Na2Ca3NpO6 (C2/m) by r2SCAN -> E_f -2.94 eV per atom